intermetallic HfTi4Ir5 (space group P4/mmm, tetragonal)
functional: DFT-r2SCAN
cell volume per atom: 15.3 Å³ per atom

intermetallic Zr5Zn2Bi (space group I4/mcm, tetragonal)
functional: DFT-r2SCAN
density of states at the Fermi level: 0.63 per eV per atom

scandium indium iodide (ScIn2I5) (space group Cm, monoclinic)
functional: r2SCAN+rVV10
ΔHf: -0.88 eV per atom

calcium zinc silicide (Ca2Zn3Si) (space group Fmmm, orthorhombic)
functional: DFT-r2SCAN
number of electrons in occupied 3d states per Zn atom: 10
centroid of the occupied Zn 3d PDOS (EF = 0): -7.34 eV
number of electrons in occupied 3p states per Si atom: 4.2
centroid of the occupied Si 3p PDOS (EF = 0): -2.22 eV

zirconium cobalt silicide (Zr3CoSi3) (space group C2/m, monoclinic)
functional: DFT-r2SCAN
maximum sphere-projected spin moment: 0.92 μ_B

Mn2RuAl (space group F-43m)
functional: DFT-r2SCAN
imaginary part of the interband dielectric function at 3 eV: 16
imaginary part of the interband dielectric function at 5 eV: 7.1

CaCoH4 (space group Cmcm)
functional: DFT-HSE06
calculated band gap in one spin channel: 4.42 eV

europium vanadium oxide (EuV2O6) (space group C2/m, monoclinic)
functional: DFT-r2SCAN
cell volume per atom: 14.7 Å³ per atom

intermetallic MnFe4 (space group I4/m, tetragonal)
functional: DFT-r2SCAN
stiffness matrix element C11: 249 GPa
stiffness matrix element C12: 71.4 GPa
stiffness matrix element C13: 121 GPa
stiffness matrix element C33: 198 GPa
stiffness matrix element C44: 95.3 GPa
stiffness matrix element C66: 54.0 GPa

Pb2OBrF (space group Cmme, orthorhombic)
functional: r2SCAN shifted to the HSE06 gap
zero-frequency electronic refractive index: 2.18
optical permittivity ε_opt: 4.76
refractive index at 589 nm: 2.27
double refraction at long wavelengths: 0.042
optical anisotropy Δn (589 nm): 0.047
Abbe number: 19

51R-SiC (space group R3m)
functional: DFT-r2SCAN
remark: One structure of this formula that might lie lower, SiC (a second form in space group R3m, with 98 atoms in its primitive cell), went uncalculated, so the energy above the hull may be too low
ΔE_hull: 0.0 meV/atom

scandium molybdenum germanide (ScMoGe) (space group P4/nmm, tetragonal)
functional: DFT-r2SCAN
number of electrons in occupied 3d states per Sc atom: 1.9
centroid of the occupied Sc 3d PDOS (EF = 0): -1.60 eV
number of electrons in occupied 4d states per Mo atom: 5.3
centroid of the occupied Mo 4d PDOS (EF = 0): -2.74 eV
number of electrons in occupied 4s states per Ge atom: 1.4
centroid of the occupied Ge 4s PDOS (EF = 0): -9.25 eV

intermetallic CoNi9Cu2 (space group P4/mmm, tetragonal)
functional: DFT-r2SCAN
stiffness matrix element C11: 278 GPa
stiffness matrix element C12: 176 GPa
stiffness matrix element C13: 175 GPa
stiffness matrix element C33: 280 GPa
stiffness matrix element C44: 136 GPa
stiffness matrix element C66: 137 GPa

VOF (space group Ama2, orthorhombic)
functional: r2SCAN+U shifted to the HSE06 gap
zero-frequency electronic refractive index: 2.07
optical permittivity ε_opt: 4.29
refractive index at 589 nm: 2.39
double refraction at long wavelengths: 0.051
optical anisotropy Δn (589 nm): 0.100
direct absorption onset at α = 1 μm⁻¹: 2.15 eV

La2InGa3 (space group Fmmm)
functional: DFT-r2SCAN
elastic shear modulus: 50.4 GPa
modulus of elasticity: 121 GPa
Poisson ratio (ν): 0.20
density ρ: 6.56 g/cm³
bulk modulus B: 66.3 GPa
Ranganathan–Ostoja-Starzewski anisotropy index: 0.13

intermetallic VWRuPt (space group Pmmm, orthorhombic)
functional: DFT-r2SCAN
imaginary part of the interband dielectric function at 0.5 eV: 56
imaginary part of the interband dielectric function at 0.75 eV: 32
imaginary part of the interband dielectric function at 1 eV: 24
imaginary part of the interband dielectric function at 1.25 eV: 26
imaginary part of the interband dielectric function at 1.5 eV: 32
imaginary part of the interband dielectric function at 2 eV: 36

intermetallic Y3ZnGa3Sn2 (space group P-62m, hexagonal)
functional: DFT-r2SCAN
wavelength at the reflectance minimum: 570 nm
reflectivity at the dip wavelength: 57 %

cerium plutonium iodide (CePuI4) (space group Imma, orthorhombic)
functional: r2SCAN+U
abs(m_spin) on Ce (SOC): 1.48 μ_B
abs(m_spin) on Pu (SOC): 5.45 μ_B
total spin moment M_spin with spin–orbit coupling (SOC): 7.87 μB per formula unit

Pb2Rb3Br3Cl4 (space group Imm2, orthorhombic)
functional: r2SCAN+rVV10
mh* along a: 0.22 m₀
effective hole mass along the crystallographic c axis: 0.49 m₀

CdNi(SO4)2 (space group P-3m1)
functional: r2SCAN+U
me* (DOS): 1.8 m₀
electron effective density of states (Nc) at room temperature: 6.2e+19 cm⁻³
splitting between the lowest CB and the next like-spin CB: 0.06 eV
mh*: 2.8 m₀
hole DOS mass mdh: 4.5 m₀
NV (300 K): 2.4e+20 cm⁻³

Mo2SeS3 (space group P3m1, trigonal)
functional: r2SCAN+rVV10
bandgap pressure coefficient αP: -32.1 meV/GPa
calculated dE_g/d ln V: 1.30 eV
calculated volume deformation potential of the minimum direct band gap: -1.21 eV
bulk modulus B: 40.5 GPa

ThFe4Al8 (space group I4/mmm)
functional: DFT-r2SCAN
mean ε2 over 800–2500 nm (interband only, no Drude term): 40

aluminum niobium oxide (AlNbO4) (space group I41md, tetragonal)
functional: DFT-r2SCAN
me* (DOS): 2.6 m₀
electron effective density of states (Nc) at room temperature: 1.1e+20 cm⁻³
ΔE to next CB: 0.39 eV
mh*: 1.8 m₀
hole DOS mass mdh: 1.7 m₀
NV (300 K): 5.8e+19 cm⁻³

intermetallic Ba3CaSn2 (space group Ibam, orthorhombic)
functional: DFT-r2SCAN
stiffness matrix element C44: 12.1 GPa
stiffness matrix element C55: 17.6 GPa
stiffness matrix element C66: 14.0 GPa

intermetallic Co2Ni (space group I41/amd, tetragonal)
functional: DFT-r2SCAN
wavelength at the reflectance minimum: 520 nm
reflectivity at the dip wavelength: 59 %

BaNdCo2O5 (space group P4/mmm)
functional: r2SCAN+U
plasma frequency ωp: 2.51 eV
root mean square (RMS) electron velocity on the Fermi surface: 5.56 ×10⁵ m/s
λ × ρ0: 44.6 ×10⁻¹⁶ Ω m²
ħω_p,min: 0.14 eV
ωp,max: 3.07 eV
ρλ product along the best axis: 29.8 ×10⁻¹⁶ Ω m²

cesium vanadium chloride (CsV2Cl6) (space group C2/m, monoclinic)
functional: r2SCAN+U+rVV10
saturation magnetisation μ_0M_s: 0.22 T
spin polarization P at the Fermi energy: 100 %

intermetallic Mg5Zn4Al4 (space group I4/m, tetragonal)
functional: DFT-r2SCAN
ΔHf: -0.03 eV per atom

lead bismuth iridium oxide (Pb2BiIrO8) (space group Cmmm, orthorhombic)
functional: DFT-r2SCAN
magnetic moment: 0.00 Bohr magnetons per atom

rubidium thallium silver chloride (Rb3Tl2AgCl6) (space group C2/m, monoclinic)
functional: r2SCAN+rVV10
shortest Ag–Cl distance: 2.85 angstrom
shortest Tl–Cl distance: 3.15 angstrom
shortest Rb–Cl distance: 3.17 angstrom

magnesium technetium nitride (Mg2TcN3) (space group P-1, triclinic)
functional: DFT-HSE06
calculated band gap: 1.89 eV

V3MnFe2 (space group P4/mmm)
functional: DFT-r2SCAN
optical dielectric constant (real part, 633 nm): 5.2
dielectric loss factor ε″ at 633 nm wavelength: 18